Calculated properties

1. glassy GeSe2, reaction Ge-Se + HCl → Ge-Cl + H-Se of one molecule with one Ge-Se bond, transition state for attack on a representative 2.38 Å Ge–Se bond, attacked Ge coordinated by 4 Se, leaving Se by 2 Ge at 80° to that bond: r²SCAN+rVV10 (remark: a learned potential made the glass; the highest of 2 saddles) imaginary vibrational frequency with the remaining glass atoms frozen 254 cm⁻¹, separation between the Ge under attack and the departing Se 2.50 Å, distance from the molecule-derived Cl to the attacked Ge site 2.57 Å, separation between the incoming molecule's Cl and the transferred H 2.04 Å, Se(leaving)–H(transferred) distance 1.54 Å
2. glassy Ta2O5, reaction Ta-O + HBr → Ta-Br + H-O of one molecule with one Ta-O bond, in the transition state of attack at Ta bonded to 5 O, leaving O bonded to 3 Ta at 100° and 141° to the reacting bond, a single 2.01 Å bond selected for low TS energy: r²SCAN+rVV10 (remark: a learned potential made the glass; the attacked bond doesn't fully break) imaginary vibrational frequency with the remaining glass atoms frozen 120 cm⁻¹, separation between the Ta under attack and the departing O 2.11 Å, distance from the molecule-derived Br to the attacked Ta site 3.03 Å, separation between the incoming molecule's Br and the transferred H 1.52 Å, O(leaving)–H(transferred) distance 1.38 Å
3. amorphous Al3O3N, reaction Al-O + HBr → Al-Br + H-O of one molecule with one Al-O bond, at one 1.76 Å bond picked as typical, with the attacked Al bonded to 2 O and 2 N, and the leaving O to 3 Al at angles of 93° and 137° to the bond, at the transition state: r²SCAN+rVV10 (remark: a learned potential made the glass; other bonds change too; the attacked bond doesn't fully break) imaginary vibrational frequency with the remaining glass atoms frozen 643 cm⁻¹, separation between the Al under attack and the departing O 1.82 Å, distance from the molecule-derived Br to the attacked Al site 2.80 Å, separation between the incoming molecule's Br and the transferred H 1.50 Å, O(leaving)–H(transferred) distance 1.54 Å